{"compound": "RhCo", "space_group": "P4mm", "method": "BEEF-vdW", "total magnetic moment per atom [μB per atom]": 0.98}
{"compound": "ordered Cd0.8Zn0.2Te", "space_group": "I-4", "method": "DSH", "computed widest DOS gap near the Fermi level EF [eV]": 1.945, "computed electronic gap between occupied and empty levels [eV]": 1.945, "lab value": "Cd0.8Zn0.2Te (alloy, F-43m): optical gap 1.57 eV (300 K, transmission cut-on energy, optical transmission)"}
{"compound": "ZnHgSSe", "space_group": "Cc", "method": "DFT (r2SCAN)", "average electron effective mass [m0]": 0.08}
{"compound": "RuCo2CuAl4", "space_group": "C2/m", "system": "Ir_Co, 1/8 substitution", "method": "hybrid DFT (HSE06)", "ΔE_sub [eV]": -1.42}